First-principles data

Q: What does DFT-HSE06 give for a substitutional Mn impurity at the Ga site paired with a substitutional In impurity at the Ga site in alpha-gallium nitride (charge -1, spin 5/2, about Cs symmetry, nucleus: Mn with 4 N at 2.06 to 2.07 Å, part of the defect and with the most spin) (remark: transition-metal guests' couplings missed their lab check; the orbital term is left out, and may be large)?
A: The smallest-magnitude principal value of the ⁵⁵Mn hyperfine tensor is -107 MHz, the manganese-55 hyperfine tensor eigenvalue with the second-largest absolute value is -107 MHz, the ⁵⁵Mn principal hyperfine coupling constant (largest in magnitude) is -108 MHz and the core-polarisation part of the ⁵⁵Mn Fermi contact term is -224 MHz.